Simulation summary

orthorhombic Sr2Si by r2SCAN+rVV10 => lowest zone-centre optical mode frequency 63 1/cm, highest phonon frequency at Γ with the non-analytical term correction 257 1/cm, average frequency of the IR-active modes 126 1/cm
SrPdH2 [P4/mmm] by isotropic Eliashberg theory in PBEsol => isotropic Eliashberg T_c 0.1 K
Rb2ZnSiTe4 [I-42m] by r2SCAN => cell volume per atom 34.4 Å3/atom
tetragonal CuKS [P4/nmm] by r2SCAN+rVV10 => magnetic moment 0.00 μB per atom
Heusler Ru2TiSn [Fm-3m] by r2SCAN => r2SCAN (∂p/∂T)_V at room temperature 4.71 MPa/K, abs(mean α_L) (r2SCAN, 300 K) 7.1 10⁻⁶/K
cubic GaHgMg2 [Fm-3m], wavelength: 800, thickness: 10 by PBEsol => metric chroma (C*) 19, solar absorptance of a flat surface 13 %, visible light transmittance of a film 10 nm thick 45 %, energy width of the hyperbolic regime 0.00 eV, reflectivity difference ΔR between polarisations at λ = 800 nm 0 points
tetragonal PdBaH2 [P4/mbm] by r2SCAN => ρ 6.27 g cm⁻³, decomposition energy ΔE_d (compound minus competing phases) 12 meV per atom, cohesive energy per atom 3.29 eV per atom, Fermi-level density of states 0.05 per eV per atom
2H-GaSb by r2SCAN+rVV10 => E_form -0.20 eV per atom; vs expt.: GaSb (F-43m): formation enthalpy -43.9 kJ/mol, or -0.227 eV/atom (298 K)
CdZnGe2O6 [P21/c] by r2SCAN => conduction-band density of states effective mass 0.29 m_0, smallest principal value of the conduction-band effective mass tensor 0.27 m_0, largest principal value of the conduction-band effective mass tensor 0.31 m_0, splitting between the lowest and next conduction bands at the conduction band minimum 2.39 eV, hole density-of-states effective mass 4.83 m_0, lowest hole effective mass in any crystal direction 1.78 m_0
monoclinic CaZnS4C4N4 [C2] by r2SCAN => magnetic moment 0.00 μB per atom
orthorhombic TaTl3O4 [Imm2] by r2SCAN+rVV10 => cell volume per atom 20.5 Å3/atom
SrInGaP2 [P63mc] by r2SCAN => magnetic moment 0.00 μB per atom
RbCd2As2H [I4mm] by r2SCAN with independent particles and r2SCAN's gap, where absorption reaches 1 per μm (remark: by direct transitions alone, 0.21 eV above the indirect gap) => photon energy at which the absorption coefficient reaches 1 μm⁻¹ 1.00 eV
3R-NbSe2 [R3m] by optB86b-vdW => magnetic moment 0.00 μB per atom
tetragonal Cd2BaAs2 [I4/mmm] by r2SCAN => maximum zone-center phonon frequency without the nonanalytic correction 169 1/cm, frequency of the lowest-lying optical mode 49 1/cm, vibrational frequency of barium moving in phase with its own copies 50 1/cm
TaCBr [Pmmn] by HSE06 => theoretical E_g 0.00 eV